DFT results

r2SCAN meta-GGA run on TaNb2B2 (P4/mbm) finished: absorption of a small sphere in water (400 to 700 nm) = 12 μm²/μm³, absorption of a small sphere in water (700 to 1350 nm) = 4.6 μm²/μm³
r2SCAN meta-GGA run on BaMgRhSi (P4/nmm) finished: absorption of a small sphere in water (400 to 700 nm) = 27 μm²/μm³, absorption of a small sphere in water (700 to 1350 nm) = 7.3 μm²/μm³
r2SCAN meta-GGA run on hexagonal Th₅Sn₄ (P6₃/mcm, No. 193) finished: absorption of a small sphere in water (400 to 700 nm) = 14 μm²/μm³, absorption of a small sphere in water (700 to 1350 nm) = 4.2 μm²/μm³
r2SCAN meta-GGA run on B2 HfPt (Pm-3m) finished: absorption of a small sphere in water (400 to 700 nm) = 35 μm²/μm³, absorption of a small sphere in water (700 to 1350 nm) = 3.8 μm²/μm³
r2SCAN meta-GGA run on rhombohedral SrPd₁₂Si₆ (R3̄m, No. 166) finished: absorption of a small sphere in water (400 to 700 nm) = 21 μm²/μm³, absorption of a small sphere in water (700 to 1350 nm) = 6.1 μm²/μm³
r2SCAN meta-GGA run on orthorhombic Ca₅Bi (Cmmm, No. 65) finished: absorption of a small sphere in water (400 to 700 nm) = 28 μm²/μm³, absorption of a small sphere in water (700 to 1350 nm) = 8.1 μm²/μm³
r2SCAN meta-GGA run on tetragonal Ba₂PdGa₄Ge₃ (P4̄m2, No. 115) finished: absorption of a small sphere in water (400 to 700 nm) = 14 μm²/μm³, absorption of a small sphere in water (700 to 1350 nm) = 5.3 μm²/μm³
r2SCAN meta-GGA run on Pd6CuSn2 (P42/mnm) finished: absorption of a small sphere in water (400 to 700 nm) = 25 μm²/μm³, absorption of a small sphere in water (700 to 1350 nm) = 5.1 μm²/μm³
r2SCAN meta-GGA run on orthorhombic MgAu₃ (Cmcm, No. 63) finished: absorption of a small sphere in water (400 to 700 nm) = 25 μm²/μm³, absorption of a small sphere in water (700 to 1350 nm) = 1.8 μm²/μm³
r2SCAN meta-GGA run on tetragonal Cu₂AsSe₄ (P4̄2m, No. 111) finished: absorption of a small sphere in water (400 to 700 nm) = 14 μm²/μm³, absorption of a small sphere in water (700 to 1350 nm) = 13 μm²/μm³
r2SCAN meta-GGA run on La2Ga2Al5 (P4/mmm) finished: absorption of a small sphere in water (400 to 700 nm) = 9.3 μm²/μm³, absorption of a small sphere in water (700 to 1350 nm) = 3.6 μm²/μm³
r2SCAN meta-GGA run on hexagonal YIrAs (P6̄2m, No. 189) finished: absorption of a small sphere in water (400 to 700 nm) = 12 μm²/μm³, absorption of a small sphere in water (700 to 1350 nm) = 5.0 μm²/μm³
r2SCAN meta-GGA run on orthorhombic Ti₆Ge₅ (Ibam, No. 72) finished: absorption of a small sphere in water (400 to 700 nm) = 14 μm²/μm³, absorption of a small sphere in water (700 to 1350 nm) = 4.5 μm²/μm³
r2SCAN meta-GGA run on CrFe4Ir (F-43m) finished: absorption of a small sphere in water (400 to 700 nm) = 11 μm²/μm³, absorption of a small sphere in water (700 to 1350 nm) = 3.3 μm²/μm³
r2SCAN meta-GGA run on orthorhombic Pd₂Zn (Pnma, No. 62) finished: absorption of a small sphere in water (400 to 700 nm) = 18 μm²/μm³, absorption of a small sphere in water (700 to 1350 nm) = 3.9 μm²/μm³
r2SCAN meta-GGA run on Y2Rh3CuGa4 (P-4m2) finished: absorption of a small sphere in water (400 to 700 nm) = 21 μm²/μm³, absorption of a small sphere in water (700 to 1350 nm) = 4.8 μm²/μm³
r2SCAN meta-GGA run on hexagonal MgInGa (P6̄2m, No. 189) finished: absorption of a small sphere in water (400 to 700 nm) = 5.7 μm²/μm³, absorption of a small sphere in water (700 to 1350 nm) = 1.6 μm²/μm³
r2SCAN meta-GGA run on orthorhombic Mg₂InGa₆ (Immm, No. 71) finished: absorption of a small sphere in water (400 to 700 nm) = 8.2 μm²/μm³, absorption of a small sphere in water (700 to 1350 nm) = 2.9 μm²/μm³
r2SCAN meta-GGA run on orthorhombic CaAu (Pnma, No. 62) finished: absorption of a small sphere in water (400 to 700 nm) = 34 μm²/μm³, absorption of a small sphere in water (700 to 1350 nm) = 5.5 μm²/μm³
r2SCAN meta-GGA run on Mn2Co2NiRhAl2 (P-4m2) finished: absorption of a small sphere in water (400 to 700 nm) = 12 μm²/μm³, absorption of a small sphere in water (700 to 1350 nm) = 5.8 μm²/μm³
r²SCAN+U run on cubic CaMn₇O₁₂ (Im3̄, No. 204) finished: absorption of a small sphere in water (400 to 700 nm) = 12 μm²/μm³, absorption of a small sphere in water (700 to 1350 nm) = 19 μm²/μm³
r2SCAN meta-GGA run on orthorhombic Y₂RhPt (Amm2, No. 38) finished: absorption of a small sphere in water (400 to 700 nm) = 15 μm²/μm³, absorption of a small sphere in water (700 to 1350 nm) = 5.0 μm²/μm³
r2SCAN meta-GGA run on monoclinic La₂NiAu₂ (C2/m, No. 12) finished: absorption of a small sphere in water (400 to 700 nm) = 21 μm²/μm³, absorption of a small sphere in water (700 to 1350 nm) = 5.8 μm²/μm³
r2SCAN meta-GGA run on orthorhombic AuZnIn₂ (Amm2, No. 38) finished: absorption of a small sphere in water (400 to 700 nm) = 7.2 μm²/μm³, absorption of a small sphere in water (700 to 1350 nm) = 2.0 μm²/μm³